Calculations on a H adatom on Nb(100) with r2SCAN+rVV10 yield a nearest-neighbour distance to Nb at the saddle point for the most facile hop of 1.99 Å, a height above the topmost atom of the clean surface at the saddle point of the lowest-barrier hop of 1.34 Å, a Bader charge at the transition state for the most favourable hop of -0.59 e and an absolute Hirshfeld spin moment of the adatom at the saddle point of the easiest hop of 0.00 μB.